Simulation summary

The vacancy-Ga pair (Vac$_{\mathrm{As}}$–Ga$_{\mathrm{As}}$) in GaAs (charge 0, spin 1/2, about C1 symmetry, nucleus: Ga with 3 As at 2.50 to 2.63 Å and 1 Ga at 2.80 Å, 5.2 Å from the atom with the most spin) was studied in HSE (remark: the isotropic part lacks core polarization), where its A$_{iso}$(⁶⁹Ga) equals -62.4 MHz and its axial hyperfine coupling constant b of ⁶⁹Ga (with A∥ = a + 2b) equals -1.22 MHz.
The Si-Be pair (Si$_{\mathrm{Ga}}$–Be$_{\mathrm{Ga}}$) in beta-Ga$_2$O$_3$ [C2/m] (charge +1, spin 1/2, on the Ga site with 4 O at a mean 1.84 Å and the Ga site with 4 O at a mean 1.84 Å, about Cs symmetry, nucleus: Ga with 6 O at 1.92 to 2.08 Å, 4.2 Å from the atom with the most spin, mean of 2 alike) was studied in PBEsol on HSE06 geometries (remark: the isotropic part lacks core polarization), where its A$_{iso}$(⁶⁹Ga) equals -9.00 MHz and its axial hyperfine coupling constant b of ⁶⁹Ga (with A∥ = a + 2b) equals 0.24 MHz.